monoclinic Sc$_{6}$As$_{2}$Te$_{3}$S (C2/m) / DFT-r2SCAN / imaginary part of the interband dielectric function at 3 eV: 7.5 / imaginary part of the interband dielectric function at 5 eV: 8.4
rhombohedral YPt$_{8}$Ag$_{3}$ (R3m) / DFT-r2SCAN / imaginary part of the interband dielectric function at 3 eV: 11 / imaginary part of the interband dielectric function at 5 eV: 6.5
Ti2RhGe2 (P4/mbm) / DFT-r2SCAN / imaginary part of the interband dielectric function at 0.5 eV: 43 / imaginary part of the interband dielectric function at 0.75 eV: 39 / imaginary part of the interband dielectric function at 1 eV: 30 / imaginary part of the interband dielectric function at 1.25 eV: 28 / imaginary part of the interband dielectric function at 1.5 eV: 25 / imaginary part of the interband dielectric function at 2 eV: 22
hexagonal CaY$_{2}$Ag$_{6}$ (P6/mmm) / DFT-r2SCAN / imaginary part of the interband dielectric function at 3 eV: 4.5 / imaginary part of the interband dielectric function at 5 eV: 5.1
tetragonal RhCuZn$_{2}$ (P4/mmm) / DFT-r2SCAN / imaginary part of the interband dielectric function at 0.5 eV: 31 / imaginary part of the interband dielectric function at 0.75 eV: 43 / imaginary part of the interband dielectric function at 1 eV: 34 / imaginary part of the interband dielectric function at 1.25 eV: 23 / imaginary part of the interband dielectric function at 1.5 eV: 17 / imaginary part of the interband dielectric function at 2 eV: 16
orthorhombic Ca$_{2}$Bi$_{3}$ (Immm) / r2SCAN+rVV10 / imaginary part of the interband dielectric function at 3 eV: 14 / imaginary part of the interband dielectric function at 5 eV: 6.9
beta-SrSi2 (I41/amd) / DFT-r2SCAN / imaginary part of the interband dielectric function at 0.5 eV: 36 / imaginary part of the interband dielectric function at 0.75 eV: 37 / imaginary part of the interband dielectric function at 1 eV: 42 / imaginary part of the interband dielectric function at 1.25 eV: 28 / imaginary part of the interband dielectric function at 1.5 eV: 18 / imaginary part of the interband dielectric function at 2 eV: 10
orthorhombic FeB$_{4}$ (Immm) / DFT-r2SCAN / imaginary part of the interband dielectric function at 0.5 eV: 4.4 / imaginary part of the interband dielectric function at 0.75 eV: 4.5 / imaginary part of the interband dielectric function at 1 eV: 5.1 / imaginary part of the interband dielectric function at 1.25 eV: 5.9 / imaginary part of the interband dielectric function at 1.5 eV: 6.9 / imaginary part of the interband dielectric function at 2 eV: 9.9
Ti$_{5}$Si$_{2}$C$_{3}$ MAX phase / DFT-r2SCAN / imaginary part of the interband dielectric function at 3 eV: 17 / imaginary part of the interband dielectric function at 5 eV: 11
orthorhombic Zr$_{7}$Ir$_{2}$Te$_{2}$ (Imm2) / DFT-r2SCAN / imaginary part of the interband dielectric function at 0.5 eV: 55 / imaginary part of the interband dielectric function at 0.75 eV: 39 / imaginary part of the interband dielectric function at 1 eV: 29 / imaginary part of the interband dielectric function at 1.25 eV: 29 / imaginary part of the interband dielectric function at 1.5 eV: 23 / imaginary part of the interband dielectric function at 2 eV: 19
orthorhombic Sr$_{3}$Au$_{3}$Sn$_{2}$ (Cmcm) / DFT-r2SCAN / imaginary part of the interband dielectric function at 0.5 eV: 54 / imaginary part of the interband dielectric function at 0.75 eV: 30 / imaginary part of the interband dielectric function at 1 eV: 20 / imaginary part of the interband dielectric function at 1.25 eV: 17 / imaginary part of the interband dielectric function at 1.5 eV: 16 / imaginary part of the interband dielectric function at 2 eV: 16
rhombohedral Y$_{2}$Ru$_{3}$Pt (R$\bar{3}$m) / DFT-r2SCAN / imaginary part of the interband dielectric function at 3 eV: 16 / imaginary part of the interband dielectric function at 5 eV: 6.9